CHCHCHCHC(ads) → CCHCHCHC(ads) + H(ads) on the Ru(10-15) surface was studied in rev-vdW-DF2 (remark: not checked against measurements), where its reaction energy relative to isolated adsorbed species, without coadsorbate interactions equals -0.72 eV.

Within HSE06-D3(BJ)//r²SCAN+rVV10 with a ωB97M-V cluster correction, the reaction Si3H8(g) → Si2H5* + SiH3* (dissociative adsorption) at the two atoms of one dimer (bare Ge and bare Ge) on otherwise Cl-covered Ge(001)-2×1 (2.56 nm² cell) (remark: not checked against measurements; one fragment hasn't reached its own site; other bonds change too) is found to have a reaction energy with the separated reactants as the zero of energy, to the product of -0.90 eV.

Within optB88-vdW//rev-vdW-DF2, the reaction SiFCH3* → SiCH3* + F* on Ir(111) (remark: not checked against measurements) is found to have a reaction energy relative to isolated adsorbed species, without coadsorbate interactions of 1.10 eV.

The reaction [C5H7O2]* + Hf(NEtMe)4 → NEtMe* + [C5H7O2]Hf(NEtMe)3* (Hf(NEtMe)4 = tetrakis(ethylmethylamido)hafnium) at a full inhibitor layer of acetylacetone (enol) (bound by Hacac → C5H7O2* + ½ H2; 2.7 per nm²) on bare Cu(111) slab (1.48 nm² of surface per supercell) was studied in rev-vdW-DF2//r²SCAN+rVV10 (remark: not checked against measurements), where its final-state energy with products adsorbed, relative to reactants at infinite separation equals -0.34 eV.

The reaction Ru(tmm)(CO)3 → Ru(tmm)(CO)3* (between the inhibitors; Ru(tmm)(CO)3 = tricarbonyl(trimethylenemethane)ruthenium) at a full inhibitor layer of ethanol (bound by EtOH → C2H5O* + ½ H2; 5.9 per nm²) on bare Mo(110) slab (1.54 nm² of surface per supercell) was studied in rev-vdW-DF2//r²SCAN+rVV10 (remark: not checked against measurements; the inhibitors move aside, over an unknown barrier), where its final-state energy with products adsorbed, relative to reactants at infinite separation equals -2.26 eV.

The reaction O-H* + HfCp(NMe2)3 → O-Hf(NMe2)3* + CpH (HfCp(NMe2)3 = (cyclopentadienyl)tris(dimethylamido)hafnium) on methylated amorphous SiO2 as a model for SiOCH, with 2.8 Si–CH3 nm⁻² and 1.4 OH nm⁻² (1.45 nm² of surface per supercell) was studied in rev-vdW-DF2//r²SCAN+rVV10 (remark: not checked against measurements; one patch of a glass that a learned potential made; the gaseous product is hardly bound there; the slab may have a lower form), where its final-state energy with products adsorbed, relative to reactants at infinite separation equals -0.41 eV.

Within rev-vdW-DF2, the reaction W(N(CH3)2)* → W* + N(CH3)2* on Si-terminated tetragonal WSi2(112) (remark: this method puts whole depositions too far uphill) is found to have a reaction energy relative to isolated adsorbed species, without coadsorbate interactions of 0.63 eV.

the surface reaction CH3C(ads) + O(ads) → CH2C(ads) + OH(ads) on Rh(111) was studied in optB88-vdW//rev-vdW-DF2 (remark: not checked against measurements), where its reaction energy relative to isolated adsorbed species, without coadsorbate interactions equals 0.56 eV.

the surface reaction HCHO_ads → HCO_ads + H_ads on RhAl(110), Al/Rh termination was studied in r²SCAN+rVV10//rev-vdW-DF2 (remark: not checked against measurements), where its reaction energy relative to isolated adsorbed species, without coadsorbate interactions equals -0.28 eV.

MoO(NH3)Cl2* → MoOCl2* + NH3* on the Mo/N-terminated β-Mo2N(001) surface was studied in r²SCAN+rVV10//rev-vdW-DF2 (remark: this method puts whole depositions too far uphill; the program warned about an electronic state), where its reaction energy relative to isolated adsorbed species, without coadsorbate interactions equals 0.03 eV.

Within rev-vdW-DF2, CH3N(CH)CH3(ads) → CH3N(C)CH3(ads) + H(ads) on the Co(0001) surface (remark: not checked against measurements) is found to have a reaction energy relative to isolated adsorbed species, without coadsorbate interactions of -0.71 eV.

Within optB88-vdW//rev-vdW-DF2, HF* dissociation to F* and H* on the W(110) surface (remark: not checked against measurements) is found to have a reaction energy relative to isolated adsorbed species, without coadsorbate interactions of -1.64 eV.

the bond scission of adsorbed Al(CH3)I that gives AlI* and CH3* on the Al-terminated (110) surface of Al3Ta was studied in RPBE//rev-vdW-DF2 (remark: this method puts whole depositions too far uphill; the surface itself rearranges), where its reaction energy relative to isolated adsorbed species, without coadsorbate interactions equals 0.58 eV.

Within rev-vdW-DF2 on r²SCAN+rVV10 geometries, the reaction Si-N + HF → Si-F + H-N of one molecule with one Si-N bond in amorphous Si3N4 (at one 1.74 Å bond picked as typical, with the attacked Si bonded to 4 N, and the leaving N to 3 Si at angles of 93° and 145° to the bond) (remark: the same calculation in r2SCAN+rVV10 missed its lab check on reaction energies; a learned potential made the glass; the molecule splits at another bond first; the attacked bond doesn't fully break) is found to have a reaction energy ΔE referenced to the isolated molecule and the bare glass, negative if favorable of 0.18 eV.